Calculations on a zinc substitutional on aluminum neighboring a zinc substitutional on aluminum (ZnAl–ZnAl) in sapphire (alumina) (most favourable atomic arrangement for each defect charge) with HSE (remark: the supercell may bias an open shell's anisotropy; not checked against measurements) yield a ΔE_f (q = -1, E_F = E_VBM) at a hydrostatic volume change ΔV/V_0 = -1.5% of 243 meV, a ΔE_f (q = -1, E_F = E_VBM) at a hydrostatic volume change ΔV/V_0 = +1.5% of -241 meV, a strain-induced shift in formation energy under -2% in-plane biaxial strain on (001), q = -1, E_F = E_VBM of 482 meV, a strain-induced shift in formation energy under +2% in-plane biaxial strain on (001), q = -1, E_F = E_VBM of -737 meV, an E_form(ε = -1%) − E_form(ε = 0), uniaxial σ ∥ [100], q = -1, E_F = E_V, lowest-energy orientation of 67 meV and an E_form(ε = +1%) − E_form(ε = 0), uniaxial σ ∥ [100], q = -1, E_F = E_V, lowest-energy orientation of -156 meV.

Calculations on a carbon antisite on the silicon site neighboring a chlorine substitutional on carbon (CSi–ClC) in 4H-silicon carbide (space group P6₃mc) (most favourable atomic arrangement for each defect charge) with HSE (remark: not checked against measurements) yield a ΔE_f (q = +2, E_F = E_VBM) at a hydrostatic volume change ΔV/V_0 = -1.5% of 41 meV, a ΔE_f (q = +2, E_F = E_VBM) at a hydrostatic volume change ΔV/V_0 = +1.5% of -45 meV, a strain-induced shift in formation energy under -2% in-plane biaxial strain on (001), q = +2, E_F = E_VBM of 347 meV, a strain-induced shift in formation energy under +2% in-plane biaxial strain on (001), q = +2, E_F = E_VBM of -66 meV, an E_form(ε = -1%) − E_form(ε = 0), uniaxial σ ∥ [100], q = +2, E_F = E_V, lowest-energy orientation of 88 meV and an E_form(ε = +1%) − E_form(ε = 0), uniaxial σ ∥ [100], q = +2, E_F = E_V, lowest-energy orientation of -20 meV.